C (Fd-3m), strained along the (100) plane normal, no lateral cell relaxation
functional: RPBE
true tensile stress at 1.2% strain: 12.2 GPa
true tensile stress at 3% strain: 29.7 GPa
true tensile stress at 6% strain: 56.9 GPa
true tensile stress at 9% strain: 81.9 GPa
true tensile stress at 12% strain: 104.6 GPa
true tensile stress at 15% strain: 125.2 GPa

amorphous CaMgSi₂O₆ with one added Co atom, q = +1, EF = Eg/2 above the VBM, average of the lowest-energy sites of all cells
functional: DD-PBE0 on r2SCAN geometries
remark: not checked against measurements; a learned potential made the glass; the glass settled further in some cells
solution energy relative to an isolated Co atom: -2.63 eV

polar orthorhombic (Pca21) Hf0.5Zr0.5O2 with Ce on 6.25% of the cation sites, clamped to the polar phase's (001) plane at +2% biaxial strain, in its own lowest orientation, one quasi-random Hf15Zr15Ce2O64 cell
functional: r2SCAN+rVV10
effective number of nearest neighbors of Ce: 6.6
average bond length of Ce: 2.276 Å
effective number of nearest neighbors of Hf: 6.6
average bond length of Hf: 2.142 Å
effective number of nearest neighbors of Zr: 6.6
average bond length of Zr: 2.155 Å

the reaction CH3CH2CH2CH3* → CH3CH2CH2CH2* + H* on Al-terminated RuAl(100)
functional: harmonic transition-state theory on rev-vdW-DF2
remark: this method missed its lab check on barriers
200 °C forward rate constant, log10(k/s⁻¹): -2.1
300 °C forward rate constant, log10(k/s⁻¹): 0.3
400 °C forward rate constant, log10(k/s⁻¹): 2.0
log10 kb (s⁻¹ per site, unit coverages) at 300 °C: 1.0
log10 of the reaction probability per incident gas molecule at 300 °C: -12.1

non-crystalline HfO₂ with 6.7 surface OH groups per square nanometer, reaction O-H* + Hf(NMe2)4 → O-Hf(NMe2)3* + HNMe2 (Hf(NMe2)4 = tetrakis(dimethylamido)hafnium) at a full inhibitor layer of butanethiol (bound by BuSH + OH* → C4H9S* + H2O; 3.3 per nm²), less one molecule per cell,, in-plane cell area 1.19 nm², pressure of the gas 10 Pa
functional: transition-state theory on HSE06-D3(BJ)//r2SCAN+rVV10
remark: not checked against measurements; an unconfirmed saddle; one patch of a glass that a learned potential made; with estimated vibrations
common logarithm of the rate coefficient for the reverse process (per second) at 250 °C: 8.3
log10 of the reactive sticking coefficient at 250 °C: -0.2

polar Pca2₁ phase of HfO₂ with 6.25 cat.% Y and compensating vacancies on 1.56% of O sites, (111) film, +2% biaxial strain, Hf₃₀Y₂O₆₃ SQS cell, single domain, axis 1 = long axis, axis 3 ∥ P (fluorite reference)
functional: PBEsol
remark: not checked against measurements
piezoelectric tensor element e33: -1.30 C m⁻²
piezoelectric tensor element e31: -2.31 C m⁻²
piezoelectric tensor element e32: -1.66 C m⁻²
piezoelectric tensor element e15: -0.38 C m⁻²
piezoelectric tensor element e24: 0.67 C m⁻²

4H-SiC (P6₃mc), Na_C, 4H polytype, hexagonal C site, charge state +3, Na relaxed off-center, resembling a vacancy-interstitial pair
functional: PBEsol
remark: from a small supercell, whose images affect the defect strongly; rough, as a distortion around the defect is nearly unstable
on-site IFC of Na (softest axis): 3.8 eV/Å²
middle eigenvalue of the on-site force-constant matrix of Na: 10.3 eV/Å²
on-site force constant of Na along the stiffest direction: 13.8 eV/Å²

ZrO₂ (P4₂/nmc), Nᵢ
functional: DD-RSH-CAM
remark: this charge state isn't settled
nearest-neighbour distance dNN of N (neighbour: O), charge +3: 1.21 Å
nearest-neighbour distance dNN of N (neighbour: O), charge +1: 1.41 Å
nearest-neighbour distance dNN of N (neighbour: O), charge -1: 1.45 Å

wurtzite AlN with Y on 50% of the cation sites, stress-free, one quasi-random Al24Y24N48 cell
functional: PBEsol
remark: the same calculation in r2SCAN+rVV10 missed its lab check
thickness coupling coefficient kt²: 23.8 %

fcc Ir (Fm-3m), vacancy-assisted diffusion of substitutional rhenium on iridium sites, path: the lowest for long-range travel
functional: RPBE
remark: a rival form or path lies close; the same calculation in PBEsol missed its lab check
lowest principal value of the elastic dipole difference, saddle point minus orientation-averaged ground state (positive = expansive): 0.1 eV
intermediate principal value of the saddle-point elastic dipole tensor relative to the orientation-averaged ground state (positive = expansive): 5.3 eV
largest principal value of the saddle-point elastic dipole tensor relative to the orientationally averaged ground-state dipole tensor (positive for lattice expansion): 19.0 eV

the reaction Al(N(CH3)2)(C2H5)* → Al(N(CH3)2)* + C2H5* on Al-terminated γ-TiAl(110)
functional: harmonic transition-state theory on RPBE//rev-vdW-DF2
200 °C forward rate constant, log10(k/s⁻¹): 5.7
300 °C forward rate constant, log10(k/s⁻¹): 7.2
400 °C forward rate constant, log10(k/s⁻¹): 8.2
log10 kb (s⁻¹ per site, unit coverages) at 300 °C: 13.1

the second transition state in the aqueous cleavage of the Si-H bond of Si(GeH3)F2-H (a cluster model of SiGe) by HF, 3 further explicit waters, etchant at 1 mol/L, associative path; at this point: Si-H breaks and H transfer
functional: ωB97M-V/SMD//B3LYP-D4
Si-H Wiberg bond order (bond to the leaving group): 0.33
q_IAO(central Si): 1.58 e
intrinsic atomic orbital (IAO) charge of the departing hydrogen: -0.26 e

C14 ReBe₂, r2SCAN-optimized geometry
functional: HSE06
vF (Fermi-surface average): 7.31 ×10⁵ m/s

ZB GaN containing 12.5% zinc and 12.5% zirconium (cation basis), relaxed lattice parameters and positions (zero stress), one Ga₃₆Zn₆Zr₆N₄₈ SQS, no configurational averaging
functional: PBEsol
remark: not checked against measurements
lattice parameter a: 4.566 Å

polar orthorhombic (Pca21) Hf0.5Zr0.5O2 with Y on 12.5% of the cation sites, Ti on 6.25% of the cation sites and compensating vacancies on 3.12% of the O sites, stress-free, one quasi-random Hf13Zr13Y4Ti2O62 cell
functional: r2SCAN
remark: not checked against measurements
polycrystalline bulk modulus in the Hill approximation: 206 GPa
Hill-averaged shear modulus: 90 GPa

SiO2 on Si(001) (model 3), Si atom (bonded to 2 O at 1.64 to 1.92 Å and 2 Si at 2.35 to 2.38 Å; 4.1 Å from the defect's centre; 0.9 Å into the Si from the interface) at a Si vacancy (charge 0; 0.6 Å into the Si from the interface) in a stack
functional: PBEsol ΔSCF on HSE06 geometries
remark: atoms' shifts narrowly missed their lab check; one small model of the interface; includes a wider rearrangement of the stack; atoms move off their sites; the frozen core made Si's shifts 12% too large in test molecules
Si 2p binding energy shift with respect to the same atom without the defect: 0.21 eV
Si 2p chemical shift due to initial-state effects, relative to the same atom in the defect-free system: 0.44 eV
final-state term of ΔEB(Si 2p) relative to the same atom in the defect-free model: -0.23 eV